Calculated properties

crystal & space group & case & theory & remark & result \\
\hline
wurtzite aluminum nitride & P6₃mc & Al antisite on the N site (Al_N), charge 0, spin 1, about C3v symmetry, nucleus: N with 4 Al at 1.87 to 1.92 Å, 3.17 Å from the atom with the most spin, mean of 6 alike & HSE06 & the sign means little, as η is near 1 & CQ(¹⁴N) 0.36 MHz; asymmetry of the EFG tensor 0.96 \\
molybdenum & Im-3m & in shear on (123) along [11-1], other stresses relaxed & PBEsol & the same calculation in r2SCAN missed its lab check & theoretical shear strength at the first true-stress peak 18.4 GPa \\
CH₃CO* dissociation into CH₃* and CO* on Ir(211) & - & - & optB88-vdW//rev-vdW-DF2 & not checked against measurements & reaction energy relative to isolated adsorbed species, without coadsorbate interactions -0.74 eV \\
α-cristobalite SiO2(101) with 4.9 Si-CH3 per nm² & - & band of the Si-C stretch of CH3 bonded to Si (mixed with the motion of the slab's own bonds; 8 modes per cell), 1.6 nm² cell & r2SCAN+rVV10 & - & avg. bond length (stretching bonds) 1.843 angstrom; Cartesian force constant of the bonded pair projected onto the bond axis 16.5 eV/Å² \\
diamond cubic silicon & - & Ga–Pt complex (Ga_Si–Pt_Si), net spin 0 μB at charge +1 and 1 μB at charge 0 & DD-r2SCAN & such values missed their lab check & lattice relaxation energy in charge state +1, starting from the relaxed structure of charge state 0 0.13 eV; Huang–Rhys factor on the q = +1 potential energy surface, starting from the q = 0 structure 9.2; accepting-mode phonon energy ħΩ for charge state +1, along the +1/0 configuration coordinate 14 meV; lattice relaxation energy in charge state 0, starting from the relaxed structure of charge state +1 0.13 eV; Huang–Rhys factor on the q = 0 potential energy surface, starting from the q = +1 structure 9.6; accepting-mode phonon energy ħΩ for charge state 0, along the +1/0 configuration coordinate 14 meV \\
dissociative electron attachment to gas-phase CFCl₂Br yielding CCl₂Br⁻ + F & - & - & PBE0-D3(BJ)//ωB97X-D3(BJ) & not checked against measurements & Eth (thermochemical, 0 K) 2.36 eV \\
the gas-phase ion-pair formation e⁻ + Fe(dmbd) → Fe⁻ + dmbd⁺ + e⁻ & - & dmbd: 2,3-dimethylbutadiene & PBE0-D3(BJ)//ωB97X-D3(BJ) & not checked against measurements & Eth (thermochemical, 0 K) 9.12 eV \\
GaAs & F-43m & Sn on Ga's site at the intrinsic stacking fault on (111), charge +1, relative to its site in the bulk on the polar fault's lower-energy side & HSE06 on r2SCAN geometries (VASP) & not checked against measurements; uncertain by about 0.005 eV from the potential step across the fault & relative energy of the site with local hexagonal stacking 0.4 Å from the fault midplane on the cation-face side -0.032 eV; site energy E_site in hexagonal (ABA) stacking at a distance of 2.9 Å from the central plane of the fault in the anion-face direction -0.017 eV \\